Computed values

ordered Al0.5Ga0.5N in #166
functional: GGA-PBEsol
VRH shear modulus G: 177.5 GPa
E_Hill: 429.9 GPa
stiffness matrix element C11: 544.5 GPa
stiffness matrix element C12: 122.8 GPa
stiffness matrix element C13: 77.45 GPa

NbFeSb half-Heusler
functional: GGA-PBEsol
VRH shear modulus G: 87.29 GPa
E_Hill: 226.2 GPa
stiffness matrix element C11: 342.0 GPa
stiffness matrix element C12: 105.4 GPa
stiffness matrix element C44: 71.08 GPa

Cu3AsS4 in I-42m
functional: r²SCAN
VRH shear modulus G: 35.57 GPa
E_Hill: 93.25 GPa
stiffness matrix element C11: 111.8 GPa
stiffness matrix element C12: 66.77 GPa
stiffness matrix element C13: 67.90 GPa
stiffness matrix element C33: 110.4 GPa
lab value: Cu3AsS4 (phase not stated): shear modulus = 47.5 GPa (298 K, ultrasound), Young's modulus = 132 GPa (298 K)

Rb6TeSe2 in #71
functional: GGA-PBEsol
VRH shear modulus G: 6.46 GPa
E_Hill: 16.87 GPa
highest phonon frequency at q = 0 for the cell used in the calculation: 100.2 cm^-1
Rb2Se–Rb2Te mixing energy (Fm-3m endmembers as reference): 5.199 meV per atom
ν_H: 0.305
longitudinal wave speed c_L in a polycrystal: 2.640 km/s

hexagonal La2O3
functional: PET-OMAD-S (machine-learned potential)
remark: doubtful: it relaxed to a cell whose proportions differ from the given one's by over 8%
VRH shear modulus G: 94.06 GPa
E_Hill: 233.0 GPa
stiffness matrix element C11: 346.2 GPa
stiffness matrix element C12: 68.60 GPa
stiffness matrix element C13: 92.08 GPa
stiffness matrix element C33: 184.7 GPa

D022 NbAl3 in I4/mmm
functional: PET-OMAD-S (machine-learned potential)
VRH shear modulus G: 85.36 GPa
E_Hill: 205.1 GPa
stiffness matrix element C11: 211.2 GPa
stiffness matrix element C12: 104.9 GPa
stiffness matrix element C13: 35.81 GPa
stiffness matrix element C33: 256.2 GPa

ordered Ga0.5Al0.5Sb in #166
functional: PET-OMAD-S (machine-learned potential)
VRH shear modulus G: 18.97 GPa
E_Hill: 51.50 GPa
stiffness matrix element C11: 85.35 GPa
stiffness matrix element C12: 38.84 GPa
stiffness matrix element C13: 55.17 GPa
stiffness matrix element C33: 71.14 GPa

chalcopyrite AgAlSe2 in #122
functional: PET-OMAD-S (machine-learned potential)
VRH shear modulus G: 13.85 GPa
E_Hill: 38.54 GPa
stiffness matrix element C11: 74.81 GPa
stiffness matrix element C12: 54.96 GPa
stiffness matrix element C13: 51.35 GPa
stiffness matrix element C33: 69.15 GPa

SiC in #65, +6.75% shear, axes [010] and [100]
functional: PBE+D3(BJ)
VRH shear modulus G: 56.92 GPa
E_Hill: 146.3 GPa
elastic strain energy: 2.749 meV per atom
shearing stress: 0.971 GPa
ν_H: 0.286
lab value: unstrained SiC (phase not stated): shear modulus = 168.3 GPa (298 K, sample density 3.128 g/cm3), Young's modulus = 410 GPa (ceramic, sintered), Poisson's ratio = 0.17 (dense ceramic)

PdAuSnSb in P3m1
functional: PET-OMAD-S (machine-learned potential)
VRH shear modulus G: 26.87 GPa
E_Hill: 73.90 GPa
stiffness matrix element C11: 123.7 GPa
stiffness matrix element C12: 85.42 GPa
stiffness matrix element C13: 76.25 GPa
stiffness matrix element C33: 170.0 GPa

antifluorite Li2S in #225, biaxially strained by -1.5% in the (110) plane
functional: GGA-PBEsol
VRH shear modulus G: 34.94 GPa
E_Hill: 83.78 GPa
elastic strain energy: 2.359 meV per atom
average in-plane normal stress (+ tensile, − compressive): -1.568 GPa
ν_H: 0.199

ordered Cd0.5Hg0.5Te in #156
functional: GGA-PBEsol
VRH shear modulus G: 13.39 GPa
E_Hill: 36.26 GPa
stiffness matrix element C11: 60.38 GPa
stiffness matrix element C12: 35.29 GPa
stiffness matrix element C13: 27.56 GPa
stiffness matrix element C33: 70.92 GPa

cubic Na2S, biaxially strained by +1% in the (001) plane
functional: GGA-PBEsol
VRH shear modulus G: 18.02 GPa
E_Hill: 44.52 GPa
elastic strain energy: 0.696 meV per atom
average in-plane normal stress (+ tensile, − compressive): 0.611 GPa
ν_H: 0.235

3C-AlN
functional: LDA
VRH shear modulus G: 119.3 GPa
E_Hill: 301.1 GPa
stiffness matrix element C11: 297.7 GPa
stiffness matrix element C12: 167.7 GPa
stiffness matrix element C44: 179.0 GPa
highest phonon frequency at q = 0 for the cell used in the calculation: 719.4 cm^-1
lab value: AlN (P63mc): shear modulus = 130.8 GPa; AlN (wurtzite, P63mc): Young's modulus = 300 GPa (ceramic)

rock-salt BaSe in #225
functional: GGA-PBEsol
VRH shear modulus G: 23.15 GPa
E_Hill: 58.29 GPa
stiffness matrix element C11: 94.54 GPa
stiffness matrix element C12: 13.14 GPa
stiffness matrix element C44: 15.57 GPa

ordered In0.5Ga0.5N in #115, biaxially strained by +2% in the (110) plane
functional: GGA-PBEsol
VRH shear modulus G: 72.56 GPa
E_Hill: 187.0 GPa
elastic strain energy: 5.842 meV per atom
average in-plane normal stress (+ tensile, − compressive): 3.475 GPa
ν_H: 0.289
longitudinal wave speed c_L in a polycrystal: 6.118 km/s

ordered Cd0.5Zn0.5S in #115
functional: PET-OMAD-S (machine-learned potential)
VRH shear modulus G: 23.91 GPa
E_Hill: 64.17 GPa
stiffness matrix element C11: 105.6 GPa
stiffness matrix element C12: 36.73 GPa
stiffness matrix element C13: 58.64 GPa
stiffness matrix element C33: 90.11 GPa

LaNi2P2 in #139
functional: PET-OMAD-S (machine-learned potential)
VRH shear modulus G: 67.45 GPa
E_Hill: 170.3 GPa
stiffness matrix element C11: 251.3 GPa
stiffness matrix element C12: 84.36 GPa
stiffness matrix element C13: 83.24 GPa
stiffness matrix element C33: 129.4 GPa

tetragonal ZrH2
functional: PET-OMAD-S (machine-learned potential)
VRH shear modulus G: 22.67 GPa
E_Hill: 64.21 GPa
stiffness matrix element C11: 183.7 GPa
stiffness matrix element C12: 108.3 GPa
stiffness matrix element C13: 112.1 GPa
stiffness matrix element C33: 135.2 GPa

wurtzite CdS in #186
functional: GGA-PBE
VRH shear modulus G: 17.18 GPa
E_Hill: 46.57 GPa
stiffness matrix element C11: 78.09 GPa
stiffness matrix element C12: 44.78 GPa
stiffness matrix element C13: 37.58 GPa
lab value: shear modulus = 15 GPa (hexagonal, 293 K, polycrystal average from single-crystal data), Young's modulus = 42 GPa (hexagonal, 293 K, polycrystal average from single-crystal data), C11 = 84.3 GPa (wurtzite), C12 = 52.1 GPa (hexagonal (6mm), single crystal), C13 = 46.2 GPa (hexagonal, single crystal)

sulvanite Cu3NbTe4 in #215
functional: GGA-PBEsol
VRH shear modulus G: 23.94 GPa
E_Hill: 58.91 GPa
stiffness matrix element C11: 70.61 GPa
stiffness matrix element C12: 19.31 GPa
stiffness matrix element C44: 22.87 GPa

ordered Al0.75Ga0.25As in #215
functional: PET-OMAD-S (machine-learned potential)
VRH shear modulus G: 36.78 GPa
E_Hill: 93.11 GPa
highest phonon frequency at q = 0 for the cell used in the calculation: 362.5 cm^-1
GaAs–AlAs mixing energy (F-43m endmembers as reference): 3.034 meV per atom
ν_H: 0.266
Vickers hardness predicted by an empirical model: 5.554 GPa

YAgO2 in #194
functional: PET-OMAD-S (machine-learned potential)
VRH shear modulus G: 45.00 GPa
E_Hill: 119.3 GPa
stiffness matrix element C11: 179.5 GPa
stiffness matrix element C12: 56.59 GPa
stiffness matrix element C13: 78.19 GPa
stiffness matrix element C33: 263.8 GPa

Lu2VAsO8 in #119
functional: PET-OMAD-S (machine-learned potential)
VRH shear modulus G: 53.13 GPa
E_Hill: 137.1 GPa
highest phonon frequency at q = 0 for the cell used in the calculation: 848.8 cm^-1
LuVO4–LuAsO4 mixing energy (I41/amd endmembers as reference): -1.918 meV per atom
ν_H: 0.291
longitudinal wave speed c_L in a polycrystal: 5.285 km/s